Calculated properties

hydroxylated (0001) slab of hexagonal La2O3 (OH coverage: 10.0 nm⁻²), O atom (in C2H3O2; bonded to C, and to 2 La of the surface; accepting an H bond from O) of the adsorbed product of the step OH* + AcOH → OAc* + H2O, θ = 0.83 nm⁻² by r2SCAN ΔSCF on r2SCAN+rVV10 geometries (remark: its lab check passed, but had no case like this; one of several forms of this termination; the surface is metastable, as it has a lower form; the product may have lower forms; a little less sure, as it converged slowly) → core-level O 1s binding energy (from the vacuum level of the adsorbate-free surface, calibrated to one measured line) 535.64 eV
the reaction Ir(acac)2* + O* → Ir(acac)* + CH3C(O)2CHC(CH3)O* on Ir(100), acac: acetylacetonate by harmonic transition-state theory on r2SCAN+rVV10//rev-vdW-DF2 (remark: the same calculation in rev-vdW-DF2 missed its lab check on barriers; the saddle is only one stage's, and another may be higher; the barrier may be too low, as DFT didn't follow the whole path; the barrier may be far too high, as the path may not begin at the reactant's lowest pose; DFT didn't follow the whole path; the saddle is mainly another motion than the bond's breaking) → log10 of the forward rate constant in s⁻¹ (200 °C, per site at unit coverages) -1.7, log10 of the forward rate constant in s⁻¹ (300 °C, per site at unit coverages) 0.8, log10 of the forward rate constant in s⁻¹ (400 °C, per site at unit coverages) 2.5, log10 of the backward rate constant in s⁻¹ (300 °C, per site at unit coverages) 1.8
anion-substituted WZ AlN ([P] = 4.17% of anions), no applied stress, Al48P2N46 supercell, polarity inversion in 48 f.u. via the lowest-energy unconstrained route found by LDA (remark: not checked against measurements) → switching barrier 94.6 meV per formula unit
H interstitial near where Al2SiO5 meets the (0001) face of GaN, a-Al2SiO5 on Ga-face GaN(0001), interface 1, 5.0 Å into the a-Al2SiO5, 1 O neighbours for q = +1, 1 Si for q = -1 by HSE06 (remark: one site in one model; shallow levels aren't counted) → stable charge across the gap of GaN 1 e